Calculated properties

Ti2TaZn (P4/mmm)
functional: OFR2
D(E) averaged from about 0.2 eV below to about 0.2 eV above E$_F$: 1.329 states/eV per atom
Fermi velocity averaged over the Fermi surface: 2.834 10⁵ m/s

La2Pt2SbAs (C2/m)
functional: MACE-MPA-0 (machine-learned potential)
θ$_D$ from elastic constants: 208.1 K

BeMg$_3$SeTe$_3$ (P3m1, No. 156)
functional: PET-MAD-S 1.6 (machine-learned potential)
remark: without LO-TO splitting
highest phonon wavenumber at q = 0 (without LO–TO splitting): 455 cm⁻¹

TiSiC2 (P-4m2), at 5 GPa
functional: r2SCAN
relative volume variation: -2.454 %

Al$_6$PAs$_4$Sb (P3m1, No. 156)
functional: PET-OMat-S (machine-learned potential)
lowest zone-center optical phonon frequency (negative if imaginary): 38.55 cm⁻¹

LaRhGa5 (P4/mmm)
functional: PBEsol+DMFT
long-time d-shell moment in the paramagnet (maximum over sites): 0.031 Bohr magnetons
largest instantaneous d-shell magnetic moment: 1.164 Bohr magnetons
QP mass enhancement: 1.016

In4Al2PSb5 (P3m1)
functional: GAM
remark: without LO-TO splitting
highest phonon wavenumber at q = 0 (without LO–TO splitting): 316 cm⁻¹

GaN (R3m), +0.8% biaxial strain in the (0001) plane
functional: PET-MAD-S 1.6 (machine-learned potential)
E$_{strain}$: 1.894 meV per atom
average in-plane stress (σ$_{xx}$ + σ$_{yy}$)/2 (tensile > 0): 3.371 GPa

ZnCo3Ge2 (P6/mmm)
functional: LDA
E$_f$: -0.23 eV per atom

PoTe3Se8 (P2/m)
functional: vdW-DF2
B$_0$: 24 GPa

Cs2KMoBr6 (Fm-3m)
functional: MACE-MPA-0 (machine-learned potential)
E$_f$: -1.46 eV per atom

Cu$_4$Hg$_2$SiGeS$_8$ (Pm, No. 6), -1% uniaxial strain along [100]
functional: PBEsol
volume: 19.0 Å^3/atom